First-principles data

Formula	Space group	System	experimental value	Theory	Remark	Result
Ge1 O8 Si1 Zr2	Cmmm, #65	-	-	PBE	-	computed smallest valence-to-conduction band gap at the same k-point 1.247 eV
ilmenite TiFeO$_3$	-	-	density = 4.8 g/cm³ (ilmenite, average for mineral), a = 5.08, c = 14.08 Å (ilmenite)	PBEsol	-	density ρ 4.981 g cm⁻³; mean nearest-neighbour (NN) spacing 1.921 angstrom; length of lattice vector a 5.024 angstrom; lattice parameter c 13.88 angstrom; shortest interatomic distance involving Fe 2.027 angstrom
As2 Ga6 P1 Sb3	Pm, #6	-	-	SCAN	doubtful: it includes the strain energy of another functional's geometry	formation enthalpy -0.23 eV atom⁻¹
Rb1 Se6 Te2	R$\bar{3}$m, #166	under 3 GPa pressure	-	r²SCAN	-	length of lattice vector a 9.172 angstrom; lattice parameter c 23.60 angstrom; density ρ 4.720 g cm⁻³; mean nearest-neighbour (NN) spacing 2.681 angstrom; shortest bond length from Te to its first coordination sphere 2.655 angstrom; distance from Te to its farthest first-shell neighbor 2.914 angstrom
Al1 Ni2 Ru1	Fm$\bar{3}$m, #225	-	-	LDA	-	magnetic moment 0.23 μB/atom
NiAs-type CrSb	P63/mmc	spins alternating (10-10) planes	-	SCAN	doubtful: it includes the strain energy of another functional's geometry	total energy with respect to the ferromagnetically initialized calculation 38.28 meV per Cr atom
rhombohedral InSe	-	-	formation enthalpy = -118 kJ/mol (rhombohedral, 298 K)	rev-vdW-DF2	-	formation enthalpy -0.50 eV atom⁻¹
NaLuS2	R-3m	+3% uniaxial strain along [1-100]	-	r²SCAN	-	computed smallest valence-to-conduction band gap at the same k-point 3.623 eV
Si2 Sn1	I4/mmm, #139	under 3 GPa pressure	-	PW91	-	density of electronic states g(E) within roughly 0.2 eV on either side of the Fermi level 0.443 states/eV per atom; avg. Fermi velocity v$_F$ 12.95 10⁵ m/s
F4 Zr1	Ccce, #68	under 6 GPa pressure	-	LDA	doubtful	CBM effective mass 2.89 m0
Hf2ZrCN2	C2	+2.4% biaxial strain in the (001) plane	-	PBE	-	distance from Hf to its farthest first-shell neighbor 2.351 angstrom; strain perpendicular to the (001) plane -1.497 %
hcp Cd	P63/mmc	-	-	LDA (VWN)	-	density of electronic states g(E) within roughly 0.2 eV on either side of the Fermi level 0.230 states/eV per atom; avg. Fermi velocity v$_F$ 13.34 10⁵ m/s
Ag3 In1 O2	Cmme, #67	-	-	PBEsol	-	V/N 17.9 Å³ per atom
ZrSi5N8	Pm	+3% biaxial strain in the (010) plane	-	GFN1-xTB (tight binding)	-	V/N 12.5 Å³ per atom
MnNbI6	P-31m	-	-	rev-vdW-DF2	-	formation enthalpy -0.76 eV atom⁻¹
Ba2TiSnO6	Fm-3m	-0.8% biaxial strain in the (001) plane	-	PBE0	-	computed smallest valence-to-conduction band gap at the same k-point 5.490 eV
Co1 Fe5 Mn1	Cm, #8	-	-	PBE	-	shortest bond length from Co to its first coordination sphere 2.443 angstrom; distance from Co to its farthest first-shell neighbor 2.459 angstrom
C1 Na4 O6 Zr1	C2, #5	-	-	mBJ	-	CBM effective mass 2.04 m0
Hf1 N2 W1	P$\bar{6}$, #174	-	-	SevenNet-l3i5 (machine-learned potential)	-	formation enthalpy -0.95 eV atom⁻¹
Ge1 Na2 S4 Sr1	I$\bar{4}$2m, #121	-	-	PBEsol+D3(BJ)	doubtful: it includes the strain energy of another functional's geometry	formation enthalpy -1.29 eV atom⁻¹
defect chalcopyrite HgGa$_2$S$_4$	I$\bar{4}$, #82	uniaxial [001] strain of +1%	-	PBEsol	-	static k value 11.5
Hf1 O6 Ru1 Sr2	P4/mbm, #127	under biaxial strain of -2% in the (001) plane	-	r²SCAN	-	V/N 12.4 Å³ per atom
Ge1 O8 Si2 Zr1	P3, #143	under 4 GPa pressure	-	rigid-ion Morse (force field)	-	V/N 18.3 Å³ per atom
Al1 C1 Ti1 W1	P$\bar{6}$m2, #187	P$\bar{6}$m2 atomic arrangement with 33% mixed pairs	-	LDA	-	density of electronic states g(E) within roughly 0.4 eV on either side of the Fermi level 0.477 states/eV per atom; ΔE relative to the P$\bar{3}$m1 configuration -67.57 meV per atom